Calculated properties

breakup of the free negative ion MnOF₂⁻ into MnF₂ and O⁻ fragments
functional: ωB97M-V//ωB97X-D3(BJ)
remark: not checked against measurements; the double hybrid and the other functionals disagree
energy change on dissociation at 0 K: 4.07 eV

gas-phase dissociation C3F8 → n-C3F7 + F, parent molecule: octafluoropropane
functional: PBE0-D3(BJ)//ωB97X-D3(BJ)
remark: not checked against measurements
0 K bond dissociation energy: 5.12 eV

Ti(0001) with a terrace Cl coverage of 5.1 nm⁻², etch step *TiCl2 + *Cl → TiCl3(g) (the Ti is an adatom, and takes Cl from the terrace), surface unit cell of 1.19 nm²
functional: r²SCAN+rVV10
remark: r2SCAN+rVV10's magnetism here may be an artefact
titanium-chlorine distance in the transition-state geometry, for the bond that forms: 3.03 Å
Ti–Cl separation at the saddle point (shortest of 3 bonds broken in the reaction): 2.44 Å
Ti–Cl separation at the saddle point (longest of 3 bonds broken in the reaction): 4.65 Å
lower bound on the magnitude of the transition-state imaginary frequency: 52 cm⁻¹

Ta at the Σ5 (001) twist boundary in body-centred cubic Mo, solute concentration at the boundary of 1 atom/0.99 nm²
functional: r2SCAN
remark: this method missed its lab check
ΔE_seg for the most stable segregation site, bulk Mo substitutional reference (negative = attractive): -0.06 eV

a free-standing (100) film of 6 cation layers cut from polar orthorhombic (Pca21) HfO2, polar axis c, at +3% biaxial strain, bare
functional: PBEsol on r²SCAN+rVV10 geometries
remark: not checked against measurements
total energy of the uncleaved crystal at matching strain relative to that of undeformed monoclinic bulk (space group P21/c): 140.1 meV per cation

LaRh3Si2 in Imma, r2SCAN structure, axes c < a < b
functional: r2SCAN
mean Fermi velocity vF: 5.64 ×10⁵ m/s

CH₃C(CH)N* → CH₃CCH* + N* on Co/Si-terminated CoSi(100)
functional: r²SCAN+rVV10//rev-vdW-DF2
remark: not checked against measurements; the energy of spin polarization is rev-vdW-DF2's; the slab's lower magnetic state isn't used
energy change of the surface reaction, each species adsorbed on its own: 0.70 eV

amorphous In-Ga-Zn oxide (In:Ga:Zn = 4:1:1), Ga atom (bonded to 5 O; 3.56 Å from the defect) at interstitial H (charge -1; as H on metal; nearest metals In at 1.8 Å, In at 2.5 Å, In at 2.9 Å, Zn at 3.3 Å and Zn at 3.5 Å)
functional: r2SCAN
remark: such values missed their lab check; a learned potential made the glass; usually not the lowest form at this charge; includes a lasting rearrangement of the glass
⁷¹Ga QCC (C_Q): 14.6 MHz
ηQ: 0.63

TaC in #225, N at a vacancy trap on the Ta sublattice, 5-fold Ta-coordinated N, matrix C moved away from the lattice positions
functional: RPBE on rescaled r²SCAN geometries
remark: not checked against measurements
binding energy of interstitial nitrogen to the vacancy excluding ZPE (positive for attraction): 2.85 eV
zero-point-corrected vacancy binding energy E_bind of interstitial N (ZPE from r2SCAN, positive when binding is favorable): 2.91 eV

YF₃ (bulk) in Pnma, etch reaction YF3(s) + HNMe2(g) → YF2(NMe2)(g) + HF(g)
functional: HSE06-D3(BJ)//r²SCAN+rVV10
remark: only r2SCAN+rVV10 has a lab check's verdict
ΔE_rxn per atom removed (overall reaction): 5.82 eV

aqueous-phase [GaF₃(H₂O)₃], octahedral, S = 0
functional: ωB97M-V/SMD//B3LYP-D4 with no outer waters
Ga–F Wiberg bond index (min): 0.50
largest WBI among the Ga–F bonds: 0.52
lowest Wiberg index between gallium and an aqua ligand: 0.30
largest Ga–O(water) Wiberg bond index: 0.33

alpha-quartz SiO₂ in #154, nearest-neighbor F_O–Ge_Si pair, charge -1, atom: Si with 3 O at 1.65 to 1.70 Å, 1 F at 1.69 Å and 1 Ge at 2.50 Å, 1.3 Å from the defect
functional: r2SCAN
ground-state Bader charge of Si: 3.05 e
Bader charge difference Δq of Si (defective minus pristine crystal): -0.21 e